Crystal & Symmetry & System & Theory & Remark & Result \\
\hline
orthorhombic CoPd$_5$(100) slab & Cmmm & slab thickness = 3.8 Å & HSE & - & calculated band gap 0.0 eV \\
trigonal CoH$_6$K$_2$Mg & P$\bar{3}$m1 & - & GGA-PBEsol & without LO-TO splitting & highest Γ-point phonon frequency 1525 cm^-1 \\
stannite-type copper zinc tin sulfide & - & - & HSEsol & - & calculated widest gap in the density of states around E$_F$ 1.090 eV; calculated highest occupied to lowest unoccupied eigenvalue gap 1.090 eV \\
CsK2InBr4 & I4/mmm & - & HSEsol & - & calculated band gap 3.1 eV \\
tetragonal Al$_5$NiPd$_4$ & P4/mmm & - & HSE & - & calculated band gap 0.0 eV \\
trigonal NbS$_{10}$Sn$_2$V$_2$ & P$\bar{3}$m1 & Hf$_{\mathrm{Sn}}$ center, substitution level 1/6 & r2SCAN+D3(BJ) & - & length of lattice vector a 3.464 Å; c 29.03 Å; ⟨d$_{NN}$⟩ (dopant site, 6-fold coordination) 2.522 Å; atomic volume change ΔΩ/Ω$_0$ -0.043 % \\
SrCaSiO4 & P21/m & - & r²SCAN & - & calculated widest gap in the density of states around E$_F$ 5.355 eV; calculated highest occupied to lowest unoccupied eigenvalue gap 5.355 eV \\
CsCl-type iron monosilicide(110) slab & - & slab thickness = 5.8 Å & r²SCAN & - & density of states N(E) averaged over approximately E$_F$ ± 0.2 eV 0.647 states/eV per atom \\